Computed values

zinc blende Ge<sub>0.5</sub>Si<sub>0.5</sub>, point defect Nb<sub>Ge</sub>, ordered model, q = -1, spin moment 2 μ<sub>B</sub>; HSE06 (remark: from a small supercell, whose images affect the defect strongly); interatomic separation r(Nb-Si) for the 4 Si atoms closest to Nb: 2.49 angstrom; Nb–Si stretching force constant for the 4 nearest Si neighbors: 9.5 eV/Å²